DFT results

Task: estimate the hybrid DFT (HSE06) result for BiAg5Ba2Se3S3 (space group Cm, no. 8).
Answer: computed energy band gap 1.83 eV

Q: What does hybrid DFT (HSE06) give for TiV2MoO6 (space group R3) (remark: doubtful: it includes the strain energy of another functional's geometry)?
A: The ΔH_f is -2.64 eV per atom.

Q: What does hybrid DFT (HSE06) give for Nb2Au3 intermetallic (space group Immm, no. 71)?
A: The computed energy band gap is 0.00 eV.

Q: What does DFT-PBEsol give for lithium indium telluride (LiInTe2) (space group P-3m1, no. 164) (uniaxial strain ∥ [11-20]: +1.5%) (remark: without LO-TO splitting)?
A: The maximum zone-center phonon frequency (no LO-TO splitting) is 250 cm-1.

Q: What does DFT-PBEsol give for YAgSn intermetallic (space group F-43m, no. 216)?
A: The directionally averaged bare plasma frequency is 1.527 eV, the ρ × λ (directional average) is 83.25 10⁻¹⁶ Ω m², the Hill-averaged Poisson ratio is 0.290, the aggregate compressional wave velocity V_P is 4.281 km/s, the S-wave velocity of the polycrystalline material is 2.327 km/s and the θ_D^el is 266.4 K.

Task: estimate the DFT-PBEsol result for barium lanthanum silver fluoride (Ba2LaAgF8) (space group I4/mmm, no. 139).
Answer: ΔH_f -3.45 eV per atom

Task: estimate the DFT (r2SCAN) result for Zn2Hg2Se3Te (space group P3m1).
Answer: ΔH_f -0.46 eV per atom

Q: What does r2SCAN+D3(BJ)-ATM give for AuBa2O2Br (space group R-3m, no. 166)?
A: The CBM effective mass is 0.64 m_e.